BiSbTe3 (space group P2/m, No. 10), aluminum atom occupying a bismuth lattice site, atomically ordered alloy by HSE06 → Al–Te nearest-neighbour bond length for charge 0 2.78 Å, Δr(Al) from the lattice site, q = 0 0.21 Å